| Crystal | Symmetry | Case | Functional | Remark | Result |
|---|---|---|---|---|---|
| 4H-SiC | - | nickel interstitial (Niᵢ), 4H polytype, neutral, 1e20 defects/cm³, averaged over directions | PBEsol (partly with r2SCAN force constants) + T-matrix and Boltzmann transport | the same calculation in r2SCAN missed its lab check; from a small supercell, whose images affect the defect strongly | lattice thermal conductivity at 300 K (free paths limited by boundaries to 20 nm) 25.8 W/(m K); lattice thermal conductivity at 300 K (free paths limited by boundaries to 100 nm) 56.2 W/(m K); lattice thermal conductivity at 300 K (free paths limited by boundaries to 1000 nm) 96.2 W/(m K) |
| H-covered GaN(0001)-2×2 with N adatoms | - | reaction GaCl(g) → GaCl* (adsorption of a growth species), 1.05 nm² cell | rev-vdW-DF2//r2SCAN+rVV10 | not checked against measurements; a bond of the slab itself opens | adsorption energy (negative if bound) -1.29 eV |
| a-InZnO (In:Zn = 1:5) | - | In atom (bonded to 5 O; 3.71 Å from the defect) at an O vacancy holding two H (charge 0; as two H on metals; the missing O was bonded to 3 In; nearest metals In at 2.0 Å, In at 2.3 Å, In at 2.8 Å, Zn at 3.5 Å and Zn at 3.6 Å) | LAK on r2SCAN geometries | such values missed their lab check, which had only other elements; a learned potential made the glass | quadrupole coupling C_Q of ¹¹⁵In -196 MHz |
| clean MgO(100) surface | - | reacted acetic acid (split into C2H3O2 (on Mg) and H (on O)), coverage 0.71 per nm² | r2SCAN on r2SCAN+rVV10 geometries | other products may be lower | shift of the vacuum level by the adsorbate (relative to the adsorbate-free surface) 0.17 eV |
| single bromine atom substituted into the niobium lattice 2.2 Å beneath the (110) face | - | - | BEEF-vdW on rescaled rev-vdW-DF2 geometries | the same calculation in rev-vdW-DF2 missed its lab check on pure metals | substitution energy (Br taken from gaseous HBr minus ½ H2, Nb returned to solid Nb) 2.41 eV; segregation energy (from the like site 4.6 Å deep, negative if this site is favored) 0.54 eV |
| Ru | No. 225 | substitutional Re solute on the Ru site at a coherent (111) twin boundary | PBEsol on r2SCAN geometries | not checked against measurements | segregation energy (on the site nearest the fault plane, negative if bound) -0.072 eV |
| Gd-substituted anatase TiO₂ with 2 Gd on the Ti sublattice and 1 vacancy on the O sublattice per 8 f.u. | - | lowest arrangement found, stress-free, space group P1, the ideal anatase cell's axes a ≤ b, single domain at 0 K and fixed strain | GGA-PBEsol | the same calculation in r2SCAN+rVV10 missed its lab check; the anatase cell is probably only metastable; the anatase cell is partly reconstructed | mean static permittivity 22.5; static permittivity along a 23.0; static permittivity along b 20.5; static permittivity along c 23.9 |
| Si(111), each top Si atom capped by one Cl, after adsorption of 6.9 Cl nm⁻² | - | reaction Cl(g) → Cl(surface), 1.15 nm² cell | RPBE//r2SCAN+rVV10 | r2SCAN+rVV10 missed its lab check on metals; a rebuilt layer, which a real surface needn't reach | mean reaction energy (from zero up to this coverage) -2.19 eV |
| a-Hf₂Si₂O₅N₂ | - | reaction Si-O + H2O → Si-OH + H-O of one molecule with one Si-O bond, at one 1.59 Å bond picked as typical, with the attacked Si bonded to 4 O, and the leaving O to 1 Si and 1 Hf at an angle of 129° to the bond | transition-state theory on r2SCAN+rVV10 | not checked against measurements; a learned potential made the glass; other bonds change too; the search is unsure in glasses with a metal; the attacked bond doesn't fully break; no tunnelling or back reaction | log10 of the rate per bond in s⁻¹ (in equilibrium with the gas at 1 bar, 400 °C) -10.5; log10 of the rate per bond in s⁻¹ (in equilibrium with the gas at 1 bar, 900 °C) -4.1 |
| NbAs | No. 109 | unsupported (100) film with a thickness of 0.69 nm, made, 4 atomic layers, with 2.4 H atoms/nm² adsorbed in an ordered layer on the top face, 300 K, current along [001] | r²SCAN | not checked against measurements; a slightly lower magnetic state may exist | ballistic conductance per width 1.97 G₀/nm; ballistic conductance per cross-sectional area 0.220 ×10¹⁵ S/m²; ratio to the bulk's ballistic conductance per area 10.6; ratio to the bulk's conductivity (at the same constant relaxation time) 10.1 |
| layered hexagonal Al₀.₇₅Sc₀.₂₅N alloyed with Ga (8.33% of the cation sublattice), flat layers imposed | - | clamped to the wurtzite phase's (0001) plane at -1% biaxial strain, one quasi-random Al32Sc12Ga4N48 cell | r2SCAN+rVV10 | not checked against measurements | energy relative to the wurtzite film 381.5 meV per formula unit |
| Si–N bond cleavage by HF together with H₃O⁺ in the silicon nitride cluster model Si(NHSiH₃)₂(OH)-NHSiH₃ in aqueous solution | - | 3 further explicit waters, etchant at 1 mol/L, its parts already together, an alternative to the lowest path found, associative path | ωB97M-V/SMD//B3LYP-D4 | this method missed its lab check; ωB97M-V's Si-N barriers are far below those from measured etch rates | Gibbs energy barrier at 25 °C (largest rise from the reactants or any minimum reached first) 31.1 kJ/mol |
| B-Ta2O5 | C2/c | Zn on Ta's site | HSE | not converged with the cell's size; the carriers may be the host's own; a charge may not be stable; the host's gap is unsure | transition level above valence band (+3/+2) 0.54 eV; transition level below conduction band (+3/+2) 4.22 eV |
| rearranged form of amorphous Si3N4 with F and NH, after replacing 1.7 N per nm² by 3 F each | - | removal of one surface atom as SiF4(g), 1.16 nm² cell | HSE06//r2SCAN+rVV10 | not checked against measurements; a rebuilt layer, which a real surface needn't reach; an upper bound; one patch of a glass that a learned potential made | removal energy (at the easiest site found, with any ligands taken from the surface) 4.60 eV |
| gaseous AlMeCl | - | name: chloro(methyl)aluminium | ωB97M-V//ωB97X-D3(BJ) | - | change in the cation's energy on relaxing from the neutral's geometry -0.92 eV; change in the anion's energy on relaxing from the neutral's geometry -0.37 eV |
| gas-phase reaction Ga(iPrCp)3 → Ga(iPrCp)2 + iPrCp | - | - | ωB97M-V//PBE0-D3(BJ) | not checked against measurements; a species has a lower, rearranged form | bond dissociation enthalpy at 298 K 258.8 kJ/mol; Gibbs energy of reaction at 298 K and 1 bar 186 kJ/mol; Gibbs energy of reaction at 500 K and 1 bar 135 kJ/mol; Gibbs energy of reaction at 700 K and 1 bar 84 kJ/mol |